Relaxed structures from a DFT study of the reaction Si-H* + La(iPrCp)3 → Si-La(iPrCp)2* + iPrCpH (ligand exchange on a hydrogen-ended surface) on Si(100)-(2×1), with one H on each dimer atom

They can include metastable forms, forms that only their symmetry keeps from distorting, and reference structures, such as a clean host or a free molecule. Many lattices were held, and may come from another functional. Learned potentials proposed many of the starting structures, and made any amorphous part.

A slab (16 C, 45 H, 1 La and 56 Si atoms), relaxed in r2SCAN+rVV10 with the first 32 atoms held:
118
Lattice="10.8715 0 0 0 10.8715 0 0 0 30" pbc="T T F"
H 0.806 0.806 6.005
H 6.239 0.804 6
H 1.912 1.912 6.005
H 7.35 1.914 6
H 3.524 3.524 6.005
H 8.957 3.522 6
H 4.63 4.63 6.005
H 10.068 4.632 6
H 0.804 6.239 6
H 6.242 6.242 6.005
H 7.348 7.348 6.005
H 1.914 7.35 6
H 3.522 8.957 6
H 8.959 8.959 6.005
H 4.632 10.068 6
H 10.066 10.066 6.005
Si 0 0 6.928
Si 5.436 0 6.928
Si 2.718 2.718 6.928
Si 8.154 2.718 6.928
Si 0 5.436 6.928
Si 5.436 5.436 6.928
Si 2.718 8.154 6.928
Si 8.154 8.154 6.928
Si 4.077 1.359 8.287
Si 9.513 1.359 8.287
Si 1.359 4.077 8.287
Si 6.795 4.077 8.287
Si 4.077 6.795 8.287
Si 9.513 6.795 8.287
Si 1.359 9.513 8.287
Si 6.795 9.513 8.287
Si 8.128 0.022 9.643
Si 5.461 2.692 9.645
Si 10.851 2.739 9.637
Si 8.178 5.407 9.641
Si 2.695 5.459 9.639
Si 0.019 8.135 9.643
Si 5.412 8.18 9.638
Si 2.747 10.849 9.645
Si 1.359 1.359 10.912
Si 4.073 4.075 10.914
Si 6.795 6.798 10.904
Si 9.506 9.514 10.922
Si 6.791 1.351 11.09
Si 9.51 4.062 11.078
Si 1.366 6.8 11.075
Si 4.095 9.523 11.088
Si 10.86 0.016 12.226
Si 2.717 2.716 12.23
Si 5.436 5.443 12.216
Si 8.14 8.151 12.231
Si 8.16 2.693 12.489
Si 0.003 5.43 12.453
Si 2.723 8.175 12.471
Si 5.453 10.863 12.52
Si 3.994 1.44 13.737
Si 1.424 4.007 13.705
Si 6.712 4.142 13.693
Si 4.149 6.731 13.709
Si 9.453 6.866 13.682
Si 1.281 9.605 13.697
Si 9.566 1.238 13.75
Si 6.957 9.474 13.77
Si 2.18 0.525 14.935
Si 0.481 2.227 14.923
Si 4.903 3.27 14.92
Si 3.202 4.956 14.921
Si 7.684 5.908 14.897
Si 5.993 7.618 14.886
Si 10.344 8.681 14.872
Si 8.67 10.412 15.138
H 5.556 0.679 16.192
H 10.812 8.194 16.201
H 2.511 0.159 16.342
H 0.13 2.614 16.324
H 5.264 2.964 16.33
H 2.836 5.331 16.321
H 8.024 5.525 16.303
H 5.639 7.889 16.345
H 7.573 2.171 16.977
C 5.598 0.346 17.221
H 4.066 9.603 17.275
H 9.747 6.646 17.74
La 7.431 9.209 17.719
H 0.219 9.577 17.833
C 4.821 10.182 17.789
H 1.136 7.264 17.864
H 9.249 0.656 18.016
C 7.484 1.957 18.052
C 6.464 0.862 18.216
H 9.596 2.323 18.436
H 6.091 3.6 18.391
H 2.327 8.446 18.422
C 9.279 7.235 18.519
C 8.859 1.526 18.566
H 7.803 4.017 18.623
C 1.365 7.98 18.657
C 7.05 3.237 18.767
C 0.279 9.05 18.798
H 7.415 6.079 18.939
C 9.811 8.415 19.103
C 5.203 10.043 19.139
C 8.053 6.927 19.157
C 6.214 0.127 19.404
H 8.816 1.279 19.631
H 1.471 7.422 19.594
H 1.665 10.505 19.591
H 6.947 3.062 19.843
C 0.692 10.077 19.849
H 10.849 0.028 19.925
H 4.782 9.346 19.853
C 7.81 7.913 20.133
C 8.881 8.837 20.089
H 6.701 0.278 20.36
H 8.999 9.693 20.74
H 6.96 7.959 20.801
H 0.777 9.609 20.836

A slab (16 C, 45 H, 1 La and 56 Si atoms), relaxed in r2SCAN+rVV10 with the first 32 atoms held:
118
Lattice="10.8715 0 0 0 10.8715 0 0 0 30" pbc="T T F"
H 0.806 0.806 6.005
H 6.239 0.804 6
H 1.912 1.912 6.005
H 7.35 1.914 6
H 3.524 3.524 6.005
H 8.957 3.522 6
H 4.63 4.63 6.005
H 10.068 4.632 6
H 0.804 6.239 6
H 6.242 6.242 6.005
H 7.348 7.348 6.005
H 1.914 7.35 6
H 3.522 8.957 6
H 8.959 8.959 6.005
H 4.632 10.068 6
H 10.066 10.066 6.005
Si 0 0 6.928
Si 5.436 0 6.928
Si 2.718 2.718 6.928
Si 8.154 2.718 6.928
Si 0 5.436 6.928
Si 5.436 5.436 6.928
Si 2.718 8.154 6.928
Si 8.154 8.154 6.928
Si 4.077 1.359 8.287
Si 9.513 1.359 8.287
Si 1.359 4.077 8.287
Si 6.795 4.077 8.287
Si 4.077 6.795 8.287
Si 9.513 6.795 8.287
Si 1.359 9.513 8.287
Si 6.795 9.513 8.287
Si 8.127 0.023 9.643
Si 5.461 2.691 9.646
Si 10.85 2.74 9.637
Si 8.177 5.408 9.642
Si 2.697 5.457 9.639
Si 0.018 8.135 9.643
Si 5.414 8.179 9.638
Si 2.747 10.849 9.645
Si 1.36 1.362 10.91
Si 4.073 4.072 10.917
Si 6.794 6.797 10.907
Si 9.504 9.514 10.92
Si 6.791 1.352 11.094
Si 9.506 4.059 11.079
Si 1.364 6.798 11.071
Si 4.1 9.525 11.086
Si 10.857 0.02 12.219
Si 2.718 2.712 12.236
Si 5.437 5.438 12.219
Si 8.138 8.155 12.232
Si 0 5.426 12.45
Si 8.157 2.693 12.498
Si 2.724 8.174 12.459
Si 5.455 10.865 12.526
Si 3.997 1.438 13.749
Si 1.419 4.004 13.706
Si 6.707 4.141 13.71
Si 4.143 6.729 13.7
Si 9.452 6.865 13.675
Si 1.285 9.607 13.677
Si 9.566 1.234 13.754
Si 6.961 9.479 13.778
Si 2.175 0.519 14.93
Si 0.48 2.222 14.927
Si 4.888 3.274 14.933
Si 3.191 4.962 14.917
Si 7.68 5.92 14.897
Si 5.98 7.623 14.879
Si 10.358 8.677 14.854
Si 8.686 10.404 15.15
H 10.852 8.196 16.172
H 2.488 0.141 16.34
H 0.134 2.595 16.334
H 2.823 5.345 16.315
H 8.026 5.565 16.307
H 5.616 7.889 16.336
H 5.222 2.98 16.352
H 6.121 0.994 16.45
H 7.896 2.435 16.629
H 4.288 10.009 17.029
C 6.016 0.488 17.398
H 10.047 6.672 17.633
C 7.978 2.76 17.671
La 7.516 9.068 17.696
H 0.201 9.702 17.726
C 5.054 10.373 17.701
H 8.875 3.379 17.756
H 1.394 7.521 17.81
H 7.105 3.38 17.902
H 8.937 0.977 18.312
H 2.432 8.863 18.312
C 9.533 7.201 18.425
C 6.832 0.694 18.543
C 8.057 1.573 18.629
C 1.542 8.284 18.578
C 0.328 9.209 18.704
H 7.81 5.849 18.842
C 9.95 8.42 19.025
C 5.262 9.953 19.033
C 8.351 6.761 19.067
H 1.73 7.772 19.528
H 1.515 10.85 19.457
H 4.671 9.225 19.575
C 6.346 10.697 19.555
C 0.605 10.306 19.728
H 10.661 0.161 19.785
C 8.995 8.729 20.027
C 8.322 2.048 20.056
H 9.215 2.677 20.091
C 8.016 7.705 20.058
H 7.476 2.636 20.427
H 6.73 10.617 20.563
H 8.475 1.213 20.745
H 7.172 7.655 20.734
H 9.035 9.581 20.693
H 0.748 9.88 20.726

A slab (16 C, 45 H, 1 La and 56 Si atoms), relaxed in r2SCAN+rVV10 with the first 32 atoms held:
118
Lattice="10.8715 0 0 0 10.8715 0 0 0 30" pbc="T T F"
H 0.806 0.806 6.005
H 6.239 0.804 6
H 1.912 1.912 6.005
H 7.35 1.914 6
H 3.524 3.524 6.005
H 8.957 3.522 6
H 4.63 4.63 6.005
H 10.068 4.632 6
H 0.804 6.239 6
H 6.242 6.242 6.005
H 7.348 7.348 6.005
H 1.914 7.35 6
H 3.522 8.957 6
H 8.959 8.959 6.005
H 4.632 10.068 6
H 10.066 10.066 6.005
Si 0 0 6.928
Si 5.436 0 6.928
Si 2.718 2.718 6.928
Si 8.154 2.718 6.928
Si 0 5.436 6.928
Si 5.436 5.436 6.928
Si 2.718 8.154 6.928
Si 8.154 8.154 6.928
Si 4.077 1.359 8.287
Si 9.513 1.359 8.287
Si 1.359 4.077 8.287
Si 6.795 4.077 8.287
Si 4.077 6.795 8.287
Si 9.513 6.795 8.287
Si 1.359 9.513 8.287
Si 6.795 9.513 8.287
Si 8.13 0.02 9.643
Si 5.461 2.692 9.645
Si 10.85 2.739 9.638
Si 8.177 5.408 9.642
Si 2.694 5.461 9.638
Si 0.02 8.134 9.644
Si 5.412 8.18 9.639
Si 2.745 10.849 9.645
Si 1.356 1.357 10.912
Si 4.072 4.077 10.911
Si 6.796 6.799 10.907
Si 9.507 9.512 10.923
Si 6.793 1.35 11.088
Si 9.51 4.064 11.08
Si 1.365 6.8 11.077
Si 4.091 9.521 11.088
Si 10.859 0.013 12.231
Si 2.714 2.719 12.224
Si 5.433 5.444 12.215
Si 8.142 8.152 12.236
Si 8.162 2.692 12.488
Si 0.001 5.433 12.459
Si 2.719 8.173 12.477
Si 5.454 10.861 12.514
Si 3.994 1.439 13.72
Si 1.424 4.005 13.707
Si 6.709 4.138 13.687
Si 4.15 6.731 13.714
Si 9.453 6.87 13.694
Si 1.275 9.601 13.708
Si 9.567 1.239 13.754
Si 6.955 9.477 13.769
Si 2.19 0.525 14.928
Si 0.486 2.223 14.927
Si 4.902 3.261 14.91
Si 3.205 4.951 14.919
Si 7.678 5.901 14.893
Si 5.997 7.619 14.889
Si 10.33 8.691 14.893
Si 8.653 10.427 15.148
H 10.781 8.214 16.233
H 2.556 0.164 16.326
H 5.389 0.618 16.272
H 0.137 2.603 16.33
H 5.256 2.942 16.318
H 2.839 5.322 16.321
H 8.006 5.504 16.297
H 5.656 7.891 16.35
H 7.338 2.213 17.041
C 5.474 0.274 17.295
H 4.022 9.455 17.369
H 0.039 10.339 17.686
H 9.517 6.425 17.832
La 7.425 9.221 17.752
C 4.762 10.067 17.87
H 9.11 0.811 18.027
C 7.274 1.987 18.114
H 0.687 7.991 18.085
C 6.33 0.826 18.278
H 9.362 2.487 18.474
H 5.766 3.519 18.484
H 1.592 10.287 18.529
C 8.68 1.641 18.602
C 9.097 7.073 18.593
C 0.526 10.055 18.625
H 7.445 4.065 18.681
C 6.758 3.23 18.84
C 0.319 8.576 18.938
H 7.105 6.146 19.02
C 7.837 6.917 19.227
C 9.75 8.194 19.152
C 5.177 9.937 19.21
H 0.122 10.687 19.424
C 6.145 0.068 19.464
H 8.677 1.37 19.663
H 6.691 3.048 19.917
H 4.807 9.214 19.925
H 2.208 8.37 19.99
C 8.867 8.751 20.117
C 7.708 7.944 20.184
C 1.146 8.17 20.164
H 6.641 0.237 20.412
H 1.023 7.108 20.39
H 6.864 8.1 20.843
H 9.08 9.604 20.751
H 0.835 8.74 21.045

A slab (16 C, 45 H, 1 La and 56 Si atoms), relaxed in r2SCAN+rVV10 with the first 32 atoms held:
118
Lattice="10.8715 0 0 0 10.8715 0 0 0 30" pbc="T T F"
H 0.806 0.806 6.006
H 6.239 0.804 6
H 1.912 1.912 6.006
H 7.35 1.914 6
H 3.524 3.524 6.006
H 8.957 3.522 6
H 4.63 4.63 6.006
H 10.068 4.632 6
H 0.804 6.239 6
H 6.242 6.242 6.006
H 7.348 7.348 6.006
H 1.914 7.35 6
H 3.522 8.957 6
H 8.959 8.959 6.006
H 4.632 10.068 6
H 10.066 10.066 6.006
Si 0 0 6.928
Si 5.436 0 6.928
Si 2.718 2.718 6.928
Si 8.154 2.718 6.928
Si 0 5.436 6.928
Si 5.436 5.436 6.928
Si 2.718 8.154 6.928
Si 8.154 8.154 6.928
Si 4.077 1.359 8.287
Si 9.513 1.359 8.287
Si 1.359 4.077 8.287
Si 6.795 4.077 8.287
Si 4.077 6.795 8.287
Si 9.513 6.795 8.287
Si 1.359 9.513 8.287
Si 6.795 9.513 8.287
Si 8.132 0.026 9.644
Si 5.462 2.693 9.646
Si 10.846 2.742 9.64
Si 8.177 5.408 9.645
Si 2.694 5.458 9.64
Si 0.019 8.135 9.644
Si 5.415 8.176 9.638
Si 2.746 10.848 9.643
Si 1.356 1.36 10.907
Si 4.076 4.079 10.915
Si 6.796 6.797 10.912
Si 9.51 9.518 10.923
Si 6.802 1.363 11.091
Si 9.503 4.06 11.088
Si 1.354 6.79 11.076
Si 4.091 9.516 11.081
Si 0 0.014 12.232
Si 2.71 2.718 12.222
Si 5.436 5.439 12.226
Si 8.138 8.166 12.23
Si 8.161 2.702 12.519
Si 10.851 5.433 12.472
Si 2.722 8.154 12.457
Si 5.461 10.865 12.493
Si 4.011 1.44 13.701
Si 1.422 4.008 13.713
Si 6.712 4.163 13.731
Si 4.147 6.73 13.704
Si 9.422 6.875 13.701
Si 1.283 9.574 13.686
Si 9.548 1.197 13.77
Si 6.916 9.46 13.756
Si 2.239 0.472 14.903
Si 0.53 2.164 14.887
Si 4.886 3.255 14.917
Si 3.199 4.954 14.921
Si 7.629 5.972 14.935
Si 5.927 7.67 14.925
Si 10.342 8.683 14.881
Si 8.611 10.36 15.146
H 7.494 2.63 16.195
H 10.829 8.217 16.211
H 2.608 0.13 16.312
H 0.256 2.513 16.346
H 5.202 2.903 16.327
H 2.826 5.321 16.322
H 7.993 5.633 16.341
H 5.537 8.018 16.325
H 5.983 0.625 16.96
C 7.819 2.582 17.226
H 9.451 4.095 17.295
La 9.809 0.728 17.738
C 8.859 3.346 17.803
H 9.399 7.939 17.833
H 1.473 9.249 17.805
H 0.821 6.989 17.915
C 6.178 0.715 18.038
H 7.452 9.804 18.032
C 7.287 1.719 18.215
H 4.559 2.145 18.353
H 5.771 9.483 18.422
H 10.491 5.817 18.471
H 4.099 0.44 18.553
C 0.874 9.723 18.573
C 6.578 10.208 18.564
C 4.892 1.173 18.727
C 0.092 6.777 18.7
C 9.903 7.875 18.812
H 2.049 0.697 19.022
C 10.547 9.207 19.13
C 1.188 0.072 19.221
C 8.985 2.959 19.154
C 8.016 1.958 19.409
H 8.413 6.508 19.573
H 0.634 6.678 19.645
H 6.806 10.251 19.634
H 5.043 1.259 19.808
C 8.848 7.475 19.84
H 9.681 3.371 19.874
H 8.033 8.2 19.9
C 10.117 10.142 20.109
C 0.184 0.327 20.176
H 7.853 1.471 20.362
H 9.245 10.035 20.742
H 0.137 1.176 20.846
H 9.294 7.384 20.836

A slab (16 C, 45 H, 1 La and 56 Si atoms), relaxed in r2SCAN+rVV10 with the first 32 atoms held:
118
Lattice="10.8715 0 0 0 10.8715 0 0 0 30" pbc="T T F"
H 0.806 0.806 6.006
H 6.239 0.804 6
H 1.912 1.912 6.006
H 7.35 1.914 6
H 3.524 3.524 6.006
H 8.957 3.522 6
H 4.63 4.63 6.006
H 10.068 4.632 6
H 0.804 6.239 6
H 6.242 6.242 6.006
H 7.348 7.348 6.006
H 1.914 7.35 6
H 3.522 8.957 6
H 8.959 8.959 6.006
H 4.632 10.068 6
H 10.066 10.066 6.006
Si 0 0 6.928
Si 5.436 0 6.928
Si 2.718 2.718 6.928
Si 8.154 2.718 6.928
Si 0 5.436 6.928
Si 5.436 5.436 6.928
Si 2.718 8.154 6.928
Si 8.154 8.154 6.928
Si 4.077 1.359 8.287
Si 9.513 1.359 8.287
Si 1.359 4.077 8.287
Si 6.795 4.077 8.287
Si 4.077 6.795 8.287
Si 9.513 6.795 8.287
Si 1.359 9.513 8.287
Si 6.795 9.513 8.287
Si 8.133 0.023 9.646
Si 5.461 2.691 9.64
Si 10.849 2.739 9.642
Si 8.178 5.411 9.643
Si 2.692 5.464 9.64
Si 0.018 8.135 9.643
Si 5.41 8.177 9.641
Si 2.746 10.848 9.643
Si 1.363 1.358 10.912
Si 4.075 4.078 10.902
Si 6.793 6.796 10.91
Si 9.513 9.514 10.927
Si 6.797 1.36 11.086
Si 9.511 4.07 11.084
Si 1.354 6.801 11.08
Si 4.083 9.515 11.087
Si 0.003 0.009 12.237
Si 2.713 2.731 12.218
Si 5.437 5.428 12.216
Si 8.13 8.168 12.233
Si 8.164 2.705 12.494
Si 10.866 5.44 12.476
Si 2.712 8.16 12.481
Si 5.452 10.865 12.492
Si 9.57 1.239 13.74
Si 4.005 1.448 13.694
Si 1.43 4.009 13.719
Si 6.718 4.149 13.717
Si 4.151 6.714 13.694
Si 9.414 6.869 13.702
Si 1.287 9.599 13.738
Si 6.914 9.471 13.761
Si 2.219 0.543 14.921
Si 0.489 2.218 14.923
Si 4.922 3.23 14.929
Si 3.225 4.937 14.929
Si 7.626 5.953 14.928
Si 5.925 7.659 14.907
Si 10.273 8.727 14.854
Si 8.596 10.452 15.122
H 2.659 0.227 16.311
H 0.136 2.587 16.334
H 5.289 2.853 16.33
H 2.855 5.317 16.328
H 8.003 5.583 16.331
H 5.481 7.967 16.297
H 10.645 8.273 16.262
H 1.852 9.391 17.318
H 6.049 9.952 17.322
H 8.573 1.456 17.506
H 1.44 6.925 17.751
H 9.825 6.748 17.883
La 9.384 9.695 18.087
H 6.213 1.518 18.191
H 6.743 7.511 18.231
C 1.317 9.521 18.25
C 6.587 9.737 18.236
H 8.267 2.964 18.335
H 10.586 5.249 18.37
H 1.244 0.862 18.493
C 8.299 1.881 18.487
C 10.475 6.301 18.651
C 0.965 6.996 18.738
C 6.96 8.458 18.711
C 0.995 10.748 18.868
C 6.954 1.33 18.978
C 0.832 8.462 19.057
H 9.096 1.682 19.218
C 7.039 10.708 19.162
H 2.004 5.234 19.473
H 9.949 6.343 19.61
C 1.865 6.284 19.749
H 2.847 6.761 19.799
C 7.639 8.632 19.937
H 6.374 3.116 20.065
C 0.31 10.455 20.072
C 6.507 2.046 20.249
C 0.219 9.047 20.192
C 7.686 10.019 20.218
H 5.562 1.638 20.615
H 8.022 7.843 20.571
H 10.826 0.306 20.795
H 1.424 6.319 20.75
H 7.252 1.934 21.044
H 10.628 8.515 21.014
H 8.135 10.469 21.094
